[r2SCAN] Ga replacing Si in atomic layer 2 of the interface between amorphous Ti₀.₅₀(Si,Ge)0.50 and Si₀.₅Ge₀.₅ (site 3, coordinated to 2 Ge and 2 Si, wide sample 6): V_doped − V_undoped = 0.0848 Å³, residual energy after dopant removal = 0.00050 eV, magnitude of the residual volume change after removing the dopant = 0.38 Å³
[r2SCAN] In_Si at the a-Ti₀.₅₀Si₀.₅₀/Si contact (plane 3, site 4, 4 Si neighbours, sample 14): V_doped − V_undoped = 3.23 Å³, residual energy after dopant removal = 0.00045 eV, magnitude of the residual volume change after removing the dopant = 0.19 Å³
[r2SCAN] Ga_Si at the a-Ti₀.₅₀Si₀.₅₀/Si contact (plane 3, site 1, 4 Si neighbours, sample 17): V_doped − V_undoped = -0.212 Å³, residual energy after dopant removal = 0.00072 eV, magnitude of the residual volume change after removing the dopant = 0.31 Å³
[r2SCAN] Sn for Si in plane 3 (site 1, with 4 Si as neighbours) at a contact of amorphous Ti0.50Si0.50 on Si, sample 11: V_doped − V_undoped = 7.40 Å³, residual energy after dopant removal = -6e-05 eV, magnitude of the residual volume change after removing the dopant = 0.084 Å³
[r2SCAN] Si₀.₅Ge₀.₅/amorphous Ti₀.₅₀(Si,Ge)0.50 interface (sample 7) with As in place of Si at site 1 of layer 3 (neighboring atoms: 3 Ge and 1 Si): V_doped − V_undoped = 2.95 Å³, residual energy after dopant removal = 0.00011 eV, magnitude of the residual volume change after removing the dopant = 0.11 Å³
[r2SCAN] P-on-Si substitution with 5 Ti and 2 Si neighbours in the film of the a-Ti₀.₅₀Si₀.₅₀-on-Si contact (site 2, sample 23): V_doped − V_undoped = 0.626 Å³, residual energy after dopant removal = 0.00035 eV, magnitude of the residual volume change after removing the dopant = 0.014 Å³